Computed values

We ran DD-r²SCAN on the (F_i–Ca_Hf) defect complex in m-HfO2 (net spin 0 μB at charge -1 and 1 μB at charge -2) (remark: the same atoms are lower as another defect; a lower electronic state was found; it has rearranged away from the named sites; one charge is never the lowest (negative U); the host also self-traps holes; such barriers missed their lab check, and real ones can be far lower) and found that its classical h⁺ capture barrier (CCD curve crossing, q_initial = -2) is 0.00 eV.
We ran PBEsol on HSE06 geometries on Ta_Ge in diamond-cubic Ge (at the measured lattice, charge -1, spin 1, about Td symmetry, nucleus: Ta with 4 Ge at 2.52 Å, part of the defect and with the most spin) and found that its ∫(ρ↑ − ρ↓) dV over the atom's Voronoi cell is 1.216 electrons.
When the reaction O-GaEt2* + N2O → O-GaEt(OEt)* + N2 (oxidant's insertion; following O-H* + GaEt3 → O-GaEt2* + C2H6; the grafted Ga is bonded to one O and one OH of the surface) on α-cristobalite SiO2(101) with 4.9 single silanols per nm² (1.63 nm² cell) is calculated with HSE06-D3(BJ)//r²SCAN+rVV10 with a ωB97M-V cluster correction (remark: not checked against measurements), the activation energy from the adsorbed state is 2.18 eV, the energy of the transition state with respect to the infinitely separated reactants is 1.94 eV, the reverse activation barrier E_a,r with respect to the adsorbed products is 5.80 eV and the overall kinetic barrier (largest E_later − E_earlier over all pairs of states, counting desorption) is 2.18 eV.
We ran rev-vdW-DF2 on atomic Cl adsorbed on Al-terminated Al3Ti(110) precovered with 5.7 Al(CH3) per nm² (1.4 nm² cell) (remark: this method missed its lab check on clean surfaces; an adsorbed state may be short-lived; the layer has a lower arrangement that the search missed; the search may have missed a lower arrangement of the layer) and found that its surface binding energy of the adsorbate, E_b (negative if bound) is -3.75 eV and its adsorption energy penalty vs. the clean surface (positive = weaker binding) is -0.05 eV.
We ran r²SCAN-D4/SMD//B3LYP-D4 on wet-etch hydrolysis of the Si-O bond of Si(CH2OH)(OH)2-OSiH3 by water with H3PO4 as helper (cluster stand-in for a low-k film or silane monolayer) (3 further explicit waters, etchant at 1 mol/L, an alternative to the lowest path found, associative path) (remark: this method missed its lab check; a structure keeps a stray imaginary mode) and found that its Gibbs free energy barrier at 25 °C (largest rise from the reactants or any preceding minimum) is 74.6 kJ/mol.
We ran RPBE on r²SCAN geometries on the recoil ejection of MoF from the surface of F/Mo(110) at a coverage of 3.6 atoms/nm² (kick along the outward normal to the group MoF as a whole with ligands that it shared with its neighbours, which has 10 Mo-Mo and 2 F-Mo bonds to the surface and whose Mo lies 1.43 Å below the highest atom, 0.84 nm² cell at 0 K) (remark: the same calculation in r2SCAN missed its lab check on differences between elements' cohesive energies) and found that its frozen-geometry removal energy E_rem of neutral MoF is 7.98 eV.
We ran DFT (LDA) on rock salt GaN with Li on 8.33% of the cation sites and Ta on 8.33% of the cation sites (stress-free, one quasi-random Ga40Li4Ta4N48 cell) (remark: the same calculation in r2SCAN+rVV10 missed its lab check) and found that its energy relative to the wurtzite phase is 511.6 meV per formula unit.
When a surface Rh atom (bonded to 9 Rh, and to C and Al of the adsorbate; 0.2 Å above the adsorbate-free surface's top heavy atom; one of 2 alike) beside the adsorbed product of the step AlMe3 → AlMe2* + Me* on bare Rh(111) surface (coverage 1.01 per nm²) is calculated with PBEsol ΔSCF on r²SCAN+rVV10 geometries (remark: its lab check passed, but had no case like this; the product may have lower forms), the E_B(Rh 3d5/2) (E_F = 0, calibrated to one experimental line) is 307.10 eV and the Rh 3d5/2 BE shift from the substrate signal is -0.12 eV.
When Rh_Al in AlSb (space group F-43m) is calculated with r²SCAN+rVV10, the r_min(Rh–Sb), charge state q = +2 is 2.57 angstrom, the Rh off-site displacement, q = +2 is 0.11 angstrom, the r_min(Rh–Sb), charge state q = +1 is 2.57 angstrom and the Rh off-site displacement, q = +1 is 0.01 angstrom.
We ran DFT-HSE06 on O interstitial near the GeO2–Ge(001) interface (5.2 Å into the amorphous GeO2 from interface 1, bonded to 1 Ge + 1 O at charge 0, bonded to 2 Ge at charge -2, Fermi level at the VBM of Ge, against O2 molecules) (remark: one site in one model; not checked against measurements) and found that its formation energy of the defect with charge q = 0 is 0.95 eV.
We ran HSE06 on r²SCAN geometries on an O atom (bonded to 3 In; 3.66 Å from the defect) at an O vacancy (charge +2; the missing O was bonded to 4 In; nearest metals In at 2.3 Å, In at 2.5 Å, In at 2.6 Å, In at 2.9 Å and In at 3.2 Å) in amorphous 3:2:1 indium-gallium-zinc oxide (remark: such values missed their lab check; a learned potential made the glass) and found that its ¹⁷O quadrupole coupling C_Q (eQV_zz/h) is 5.41 MHz.
When the elementary step Si3H8* → SiH3SiHSiH3* + H* on the Si termination of Mo3Si(110) at 5.9 nm⁻² I precoverage (1.35 nm² cell) is calculated with optB88-vdW//rev-vdW-DF2 (remark: the same calculation in rev-vdW-DF2 missed its lab check on clean surfaces' barriers; an adsorbate has partly split; the layer rearranges into a higher form than its reference, and a lower one may exist), the reverse activation barrier from the separately adsorbed products is 0.27 eV.
We ran LAK ΔSCF on r²SCAN geometries on an In atom (with a share of the trapped electrons; neighbours O at 2.15, 2.25 and 2.48 Å; nearest metal Zn at 2.71 Å; 2.31 Å from the defect) at an O vacancy holding one H (charge -1; as H on metal; the missing O was bonded to 2 In and 2 Zn; nearest metals Zn at 1.8 Å, Zn at 2.0 Å, In at 2.3 Å, In at 2.7 Å and Zn at 3.4 Å) in a-In-Zn-O (cation ratio In:Zn = 1:5) (remark: not checked against measurements; a learned potential made the glass; it may ionize in a larger cell; metals trap two of the electrons, and in HSE06 such forms are almost never as stable as charge +1; without the cell's charged background, about 0.2 eV higher per unit of positive charge) and found that its In 3d chemical shift in binding energy, referenced to the average of all In sites in the defect-free film is -0.78 eV.
We ran r²SCAN+rVV10//rev-vdW-DF2 on the bond-breaking step CH3C(CH)CH2* → CH3CCH2* + CH* on η2-CuAl(001) (b < c < a) terminated in Al/Cu (remark: not checked against measurements) and found that its reaction energy with each species adsorbed separately is 0.78 eV.
We ran LAK ΔSCF on r²SCAN geometries on an O atom (bonded to 4 Hf at 2.11 to 2.37 Å; 3.7 Å from the defect's centre; 4.3 Å into the monoclinic HfO2(001) from the electrode's outer plane) at H on O's site (1.6 Å into the monoclinic HfO2(001) from the electrode's outer plane) in a stack of m-HfO2(001) between two Ti3AlC(001) contacts (remark: atoms' shifts narrowly missed their lab check; one small model of the interface; the stack's own moments are left out; the shift's zero is unsure by a few tenths of an eV) and found that its ΔE_B(O 1s) with respect to the mean E_B 3 to 5.5 Å from the metal in monoclinic HfO2(001) without the defect is -0.06 eV.
We ran DFT-PBEsol on polar o-HfO2 co-doped on the cation sublattice with Sr (6.25%) and Nb (12.5%) (stress-free, one quasi-random Hf26Nb4Sr2O64 cell, uniform polarization reversal through the tetragonal structure) (remark: the same calculation in r2SCAN+rVV10 missed its lab check; the tetragonal structure is distorted; real films switch at far lower fields) and found that its intrinsic coercive field from max. dE/dP along the path, forward switching is 12.1 MV/cm and its intrinsic coercive field from the maximum slope of the switching path, backward is 14.6 MV/cm.
We ran r²SCAN+rVV10 on the etch step (*N)2(*NH)SiF + HF(g) → (*N)(*NH)SiF2 + *NH (HF breaking the Si-N back bond (to *N), with a neighbouring group of the surface as the proton's relay) on a-Si3N4 with 4.3 NH2/nm² and 4.3 NH/nm² (at the Si that starts bonded to F at 1.61, N at 1.70, N at 1.78 and N at 1.82 Å, whose 1.82 Å bond breaks, 1.16 nm² cell) (remark: its edge-sharing tetrahedra may be unusually reactive; one patch of a glass that a learned potential made; one site of one small amorphous model; the surface is metastable, as it has a lower form) and found that its ZPE(product) − ZPE(separated reactants) is 0.14 eV.
When S on C's site next to vanadium (V, which isn't a vacancy) on Si's site in 4H-SiC (space group P63mc) (4H polytype, charge +2, spin 1/2, on the quasi-cubic site of C and the quasi-cubic site of Si, about Cs symmetry, nucleus: S with 3 Si at 2.19 to 2.20 Å and 1 V at 2.38 Å, part of the defect, 2.38 Å from the atom with the most spin) is calculated with DD-PBE0 on HSE06 geometries, the quadrupole coupling constant (QCC) eQV_zz/h for sulfur-33 is 4.09 MHz and the ∫(ρ↑ − ρ↓) dV over the atom's Voronoi cell is 0.005 electrons.
We ran RPBE ΔSCF on r²SCAN+rVV10 geometries on an N atom (bonded to 2 N, and to Co of the surface) of intact adsorbed benzotriazole on bare Co(0001) (coverage 1.19 per nm²) (remark: its lab check passed, but had no case like this) and found that its E_B(N 1s) (E_F = 0, calibrated to one experimental line) is 399.44 eV.
When gaseous NbF5(OMe2) (name: (dimethyl ether)pentafluoroniobium) is calculated with r²SCAN-D4//ωB97X-D3(BJ) (remark: not checked against measurements), the vertical IE is 11.26 eV, the first adiabatic ionization energy (cation fragmented but still loosely held together) is 10.08 eV, the EA_vert is 0.50 eV, the electron affinity E(optimized neutral) − E(optimized anion) is 1.09 eV and the anion vertical detachment energy is 1.73 eV.
We ran DFT-r2SCAN on a Ga atom (bonded to 4 O; 3.26 Å from the defect) at interstitial H (charge -1; as H on metal; nearest metals In at 1.8 Å, In at 2.2 Å, Zn at 2.4 Å, Ga at 3.1 Å and Ga at 3.3 Å) in InGaZnO4 (amorphous) (remark: not checked against measurements; a learned potential made the glass; usually not the lowest form at this charge; includes a lasting rearrangement of the glass; without the cell's charged background, about 0.2 eV higher per unit of positive charge; with the core hole its sign may differ) and found that its Ga 1s BE shift (initial state only) vs. mean Ga BE of the defect-free film is 0.20 eV and its initial-state Ga 1s core-level shift (CLS) from the same atom's binding energy in the pristine structure is 0.12 eV.
We ran optB88-vdW//rev-vdW-DF2 on IrF6(a) → IrF5(a) + F(a) on the Ir(211) surface with a preadsorbed fluorine density of 11.0 atoms/nm² (1.09 nm² cell) (remark: the same calculation in rev-vdW-DF2 missed its lab check on clean surfaces' barriers; the layer rearranges into a higher form than its reference, and a lower one may exist; the barrier may be too high, as the path starts above the reactants' lowest state; a lower path, on which other bonds change too, may exist) and found that its transition-state energy relative to the adsorbed reactant is 1.01 eV.
We ran PBEsol on r²SCAN geometries on Co migration by the vacancy mechanism in NiSi2 (space group Fm-3m) (on Ni's site, paired with a vacancy of Ni) (remark: not checked against measurements) and found that its solute–vacancy binding enthalpy at 0 K (positive when the pair is bound) is 0.00 eV.
When O interstitial migration in Re (space group P6_3/mmc) (in the fastest direction, along [001], under 1 bar each of H2O and H2, as if the solution stayed dilute and no compound formed) is calculated with r²SCAN + harmonic transition-state theory (remark: this method missed its lab check on diffusivities; reaching this path from the most stable site may cost more), the log10 permeability in atoms/(m·s) at 100 °C is -28.2, the log10 permeability in atoms/(m·s) at 400 °C is -6.6 and the log10 permeability in atoms/(m·s) at 800 °C is 3.5.